Calculated properties

With PBEsol on rescaled r²SCAN geometries, we obtain for the Al-Co pair (Al on Cu's site and Co on Cu's site) in Cu (Fm-3m) (108-site supercell, 3.57 Å apart, on lattice sites 3.57 Å apart, sharing 4 host neighbours) (remark: the same calculation in r2SCAN missed its lab check on indium's pairs in Cu and Ag) an E_bind (> 0 attractive, < 0 repulsive) of 0.010 eV.